formula; space group; system; theory; remark; result
HfO2; Pca21; F on O's site next to Zr on Hf's site, charge 0, spin 1/2, on the O site with 3 Hf at a mean 2.10 Å, about C1 symmetry, nucleus: Zr with 6 O at 2.10 to 2.38 Å and 1 F at 2.21 Å, part of the defect and with the most spin; DFT-HSE06; the electron may be partly the host's own; "Voronoi atomic spin population ρ 0.512 electrons; site-projected net spin of s character (PAW sphere) 0.044 electrons; integrated p spin density inside the atomic PAW sphere -0.001 electrons; integrated d spin density inside the atomic PAW sphere 0.392 electrons; f-projected spin magnetization within the atom's PAW sphere 0.001 electrons"
free-standing ZrO2 slab (parent phase: monoclinic P21/c, orientation: (001), cation layers: 6); -; 2×1 cell, bare, doped with 1 La for Zr and 1 F for O per 54 Å² cell, dopants in the second cation layer; r²SCAN+rVV10; "not checked against measurements; the k-mesh can miss a band edge"; "E_vac − E_VBM at the surface closest to the dopants 8.23 eV; ionization energy at the surface far from the dopants 7.87 eV; electron affinity (EA) at the face closest to the dopants 4.17 eV; electron affinity of the far surface 3.82 eV; calculated energy gap (counting any surface states) 4.0 eV"
free-standing Hf0.5Zr0.5O2 slab (parent phase: monoclinic P21/c, orientation: (011), cation layers: 8); -; Hf and Zr in alternate planes, with 1 HF taken up on each face per 38 Å² cell; one-shot HSE06 on r²SCAN+rVV10 orbitals and geometries; "not checked against measurements; sensitive to the arrangement of H; the k-mesh can miss a band edge"; "ionisation energy on the higher-vacuum-level side 8.39 eV; IP (surface with the lower vacuum level) 8.33 eV; electron affinity E_ea of the termination with the higher vacuum energy 2.80 eV; electron affinity relative to the lower of the film's two vacuum levels 2.74 eV; calculated energy gap (counting any surface states) 5.6 eV"
wurtzite-phase AlN (0001) layer between two grounded Ti-terminated TiN (111) contacts; -; 8 cation planes thick, rock-salt TiN strained to fit the film, abrupt single-domain model, with 1/3 N added for each outermost cation at its top interface, polarized toward the top interface; LDA on r²SCAN+rVV10 geometries; the same calculation in HSE06 missed its lab check; "conduction-band offset from the electrode Fermi level (P away from the interface) 1.93 eV; electron injection barrier at the electrode to which the polarization points 2.71 eV; hole Schottky barrier height with polarization pointing away from the interface 2.42 eV; φ_Bp at the interface where P points from the film into the electrode 1.64 eV"
OH-terminated α-cristobalite SiO2(101) with 4.9 single Si-OH groups per nm²; -; band of the antisymmetric C-H stretch of CH3 bonded to Si (6 modes per cell) at the reacting site before the step O-SiMe3* + MoO2Cl2 → O-MoO2Cl* + SiMe3Cl (earlier: SiMe3(NMe2) binds at O-H and loses NMe2 as HNMe2), 1.6 nm² cell; r²SCAN+rVV10; such values missed their lab check in r2SCAN+rVV10; "ω_harm (lowest mode of the band) 3089 1/cm; harmonic wavenumber of the highest mode in the band 3098 1/cm; harmonic vibrational frequency for an electric field normal to the surface 3097 1/cm; ω_harm (E ∥ surface) 3091 1/cm"
amorphous In-Ga-O with In:Ga = 1:1; -; "O atom (bonded to 1 In and 2 Ga; 2.63 Å from the defect) at interstitial H (charge -1; as H on metal; nearest metals Ga at 1.5 Å, In at 2.3 Å, Ga at 3.2 Å, In at 3.3 Å and Ga at 3.3 Å)"; HSE06 on r²SCAN geometries; "such values missed their lab check; a learned potential made the glass; usually not the lowest form at this charge"; C_Q(¹⁷O) 4.35 MHz
subsurface interstitial B under the Co/Si-terminated CoSi2(110) surface; -; 1.2 B atoms/nm², most stable site up to 2.15 Å deep; RPBE on rescaled rev-vdW-DF2 geometries; "the same calculation in rev-vdW-DF2 missed its lab check on pure metals; a host atom moved far off its site"; "incorporation energy of B with μ_B = E(BH3) − 3/2 E(H2) (gas-phase molecules, negative when exothermic) 0.07 eV; energy relative to adsorbed B 0.10 eV"
Ru(EtCp)(dmpd) adsorbed on Ru(10-15) precovered with 1.2 dmpd per nm²; -; 1.69 nm² cell, dmpd: 2,4-dimethylpentadienyl; RPBE//rev-vdW-DF2; the same calculation in rev-vdW-DF2 missed its lab check on clean surfaces; "adsorption energy E_ads (negative = bound) 1.90 eV; shift in adsorption energy vs. the clean surface (positive if weaker) 3.44 eV"
BN; F-43m; C on B's site next to Si on B's site, in its lowest form at each charge; DFT-r2SCAN; "the pair may not be bound; not checked against measurements"; "(0/2+) defect level above the top of the valence band 3.17 eV; dε(+2/0)/dP, referenced to the VBM 7 meV/GPa; pressure dependence of the (+2/0) level depth below E_C, d(E_C − E_T)/dP -3 meV/GPa"
bare (0001) surface of α-Al2O3; -; "F atom (bonded to Ti, and to Al of the surface; one of 3 alike) of intact adsorbed TiF4, coverage 0.73 per nm²"; PBEsol ΔSCF on r²SCAN+rVV10 geometries; "not checked against measurements; partly dissociated, with a bond stretched by over 18%"; F 1s XPS chemical shift referenced to the F atom bonded to Ti in the free TiF4 molecule -1.67 eV
a-InGaZnO4 model prepared by cooling at 3 K/ps; -; "O atom (bonded to 2 Ga and 1 Zn; 3.37 Å from the defect) at interstitial H (charge -1; as a hydroxyl; nearest metals Ga at 2.3 Å, Zn at 2.4 Å, Zn at 2.5 Å, Zn at 2.6 Å and In at 2.6 Å)"; LAK on r²SCAN geometries; "such values missed their lab check; a learned potential made the glass; it may ionize in a larger cell; metals trap two of the electrons, and in HSE06 such forms are almost never as stable as charge +1"; C_Q(¹⁷O) 4.30 MHz
hydroxylated (111)-oriented slab of bixbyite Y2O3 with 3.1 bridged OH groups per nm²; -; "surface O atom (bonded to H and 2 Y; donating an H bond to O; 0.1 Å above the adsorbate-free surface's top heavy atom) beside reacted acetylacetone (enol) (split into C5H7O2 (on Y) and H (on O)), coverage 0.52 per nm²"; PBEsol ΔSCF on r²SCAN+rVV10 geometries; "its lab check passed, but had no case like this; other products may be lower"; "O 1s core ionization energy (relative to the vacuum level of the surface with no adsorbate, calibrated using one experimental peak) 534.51 eV; O 1s binding energy shift relative to the substrate peak 1.37 eV"
rutile GeO2; -; Ga-Si pair (Ga_Ge–Si_Ge), charge +1, spin 1, about Cs symmetry, nucleus: O with 1 Si at 1.83 Å and 2 Ge at 1.92 Å, 4.86 Å from the atom with the most spin, mean of 2 alike; DFT-HSE06; -; "¹⁷O A_iso -5.19 MHz; uniaxial hyperfine constant b of the oxygen-17 nucleus (A∥ = a + 2b) -5.23 MHz; nuclear quadrupole coupling constant of ¹⁷O 7.22 MHz; η 0.17; Voronoi atomic spin population ρ 0.057 electrons; site-projected net spin of s character (PAW sphere) 0.002 electrons"
NiSi; Pnma; As-H pair (As on Si's site and interstitial H), MnP type structure, 96-site supercell, 5.14 Å apart, sharing no host neighbours, H beside 3 Ni and 2 Si; DFT-r2SCAN; not checked against measurements; E_b (positive if bound) -0.012 eV
a-InGaZnO (In:Ga:Zn = 2:3:1); -; "Ga atom (bonded to 4 O; 2.43 Å from the defect) at an O vacancy holding two H (charge +2; as one H on metal and a hydroxyl; the missing O was bonded to 1 In, 2 Ga and 1 Zn; nearest metals Ga at 1.8 Å, Ga at 2.3 Å, In at 2.4 Å, Zn at 2.8 Å and Ga at 3.4 Å)"; LAK on r²SCAN geometries; "such values missed their lab check; a learned potential made the glass"; ⁷¹Ga quadrupolar coupling constant C_Q 16.0 MHz
C on O's site with added H near the interface of amorphous SiO2 on amorphous InGaZnO4 (model 2); -; 3.4 Å into the amorphous InGaZnO4 from interface 2; DFT-HSE06; "one site in one model; the defect moves or rebonds away from this site; an unsure charge correction; its depth differs with its charge; the passivant doesn't stay bonded at the defect; includes a wider rearrangement of the stack; not checked against measurements"; binding energy with respect to atomic H (positive = exothermic binding), q = +5 → +5 3.59 eV
the reaction Ir(hfac)(CO)2* → Ir(CO)2* + hfac* on Ir(211) precovered with 7.7 O per nm²; -; 1.82 nm² cell, hfac: hexafluoroacetylacetonate; rev-vdW-DF2; this method missed its lab check on clean surfaces' barriers; "activation energy (E_a) relative to the adsorbed reactant state 0.98 eV; E_TS relative to the gas-phase reactant -0.42 eV"
bare Al(111) facet; -; reaction B2H6 → H* + B2H5* (dissociative adsorption), 1.10 nm² cell; RPBE//r²SCAN+rVV10; not checked against measurements; "adsorption energy before reaction, E(adsorbed) − E(separated) 0.11 eV; ΔE_rxn from the separated reactants to the product 1.07 eV"
polar orthorhombic (Pca21) Hf0.5Zr0.5O2 with Ba on 3.12% of the cation sites and compensating vacancies on 1.56% of the O sites; -; (111) film at -1% biaxial strain, one quasi-random Zr16Hf15BaO63 cell, uniform polarization reversal with the polar and spacer layers swapping roles; r²SCAN+rVV10; "this method missed its lab check; real films switch at far lower fields"; "intrinsic coercive field from max. dE/dP along the path, forward switching 11.6 MV/cm; E_c (intrinsic, max. path slope, backward) 8.2 MV/cm"
surface reaction SiCl4_ad → SiCl3_ad + Cl_ad on Si-terminated Mo3Si(110) in the presence of 8.9 coadsorbed C per nm²; -; 1.35 nm² cell; rev-vdW-DF2; "this method missed its lab check on clean surfaces' barriers; the surface itself rearranges; an adsorbed state may be short-lived; may include a further rebuilding of the surface; a lower path may have been missed"; reverse barrier height, E_b,rev, from products at infinite separation on the surface 1.72 eV
about 10 Å of melt-quenched Ta2N sandwiched between fcc Rh(111) contacts; -; the lowest in energy of 3 small samples, listed from the bottom up, close-packed rows parallel, the two leads aligned; DFT-r2SCAN; "this method missed its lab check; a learned potential made the glass; the film has at least partly crystallized; it has moments that may be an artifact"; "rigid W_sep at the weakest rigid cut 3.47 J/m^2; relaxed W_sep, weakest rigid-cut plane 3.20 J/m^2; rigid W_sep between the lower Rh and the Ta2N 6.25 J/m^2; rigid W_sep at the Ta2N/upper Rh interface 6.44 J/m^2"
InP; -; S-vacancy pair (S_P–V_In), charge 0, spin 1, about Cs symmetry, nucleus: P with 4 In at 2.56 Å, 4.05 Å from the atom with the most spin, mean of 2 alike; DFT-HSE06; the ground state is unsure; "Voronoi atomic spin population ρ 0.042 electrons; site-projected net spin of s character (PAW sphere) 0.002 electrons; integrated p spin density inside the atomic PAW sphere 0.024 electrons"
cubic Cu; Fm-3m, no. 225; randomly distributed substitutional Sb on Cu sites, 2.9 per 100 lattice sites; r²SCAN on PBEsol geometries; -; density of states at the Fermi level 0.28 states/(eV atom)
OH-terminated β-Ga2O3(010) with 5.8 terminal and 5.8 bridging hydroxyls per nm²; -; "surface O atom (bonded to 2 Ga, and to Zn of the adsorbate; 1.8 Å below the adsorbate-free surface's top heavy atom; one of 2 alike) beside the adsorbed product of the step O-H* + O-ZnEt* → (O)2Zn* + C2H6 (earlier: ZnEt2 binds at O-H and loses Et as C2H6), coverage 0.73 per nm²"; r²SCAN on r²SCAN+rVV10 geometries; the product may have lower forms; "O Bader charge (ground state) -1.28 e; Bader charge of O with the core hole (hole charge included) -0.77 e; spread of initial-state O 1s binding-energy shifts over like sites (maximum minus minimum) 0.05 eV"